crystal & space group & system & method & calculated energy band gap [eV] \\
\hline
BaNiLiGa & R3m & - & r2SCAN meta-GGA & 0.00 \\
TiAuIn2 & P4/mmm & -3.6% uniaxial strain along [001] & HSE12s+SOC & 0.00 \\
HfSH$_2$ & R$\bar{3}$m, rhombohedral & - & r2SCAN+D3(BJ) & 1.20 \\
double perovskite Ba2MgWO6 & Fm-3m & - & M06 & 5.23 \\